{"compound": "ZrSn4S8Se2", "space_group": "#156", "method": "PBE+D3(BJ)", "electron effective mass [electron masses]": 0.58}
{"compound": "PF4Br", "space_group": "#129", "method": "PBE", "electron effective mass [electron masses]": 0.58}